Computed values

formula & symmetry & case & method & result \\
\hline
tetragonal Ti$_{6}$FeRh & I4/mmm, no. 139 & - & r2SCAN with spin–orbit coupling & local orbital moment on Fe for spin quantisation along the c axis 0.025 μ_B; local orbital moment on Rh for spin quantisation along the c axis 0.015 μ_B; Fe orbital moment for magnetization along the a axis 0.025 μ_B; Rh orbital moment for magnetization along the a axis 0.017 μ_B \\
La2CuAu & Pmn21 & 197Au Mössbauer spectrum & r2SCAN & nuclear quadrupole splitting of Au -2.51 mm/s; electric field gradient (EFG) V$_{zz}$ at gold nuclei -23.1 ×10²¹ V/m²; electric field gradient asymmetry η at the gold nucleus 0.38 \\
tetragonal Ni$_{2}$IrPdSi$_{2}$ & P4mm, no. 99 & 193Ir Mössbauer parameters & r2SCAN & nuclear quadrupole splitting of Ir -2.42 mm/s; electric field gradient (EFG) V$_{zz}$ at iridium nuclei -15.7 ×10²¹ V/m²; electric field gradient asymmetry η at the iridium nucleus 0.00 \\
orthorhombic YCr$_{2}$Fe$_{10}$ & Immm, no. 71 & - & r2SCAN with spin–orbit coupling & local orbital moment on Y for spin quantisation along the c axis -0.009 μ_B; local orbital moment on Cr for spin quantisation along the c axis -0.030 μ_B; orbital moment μ$_{L}$ of Y for b-axis magnetisation -0.006 μ_B; orbital moment μ$_{L}$ of Cr for b-axis magnetisation -0.016 μ_B \\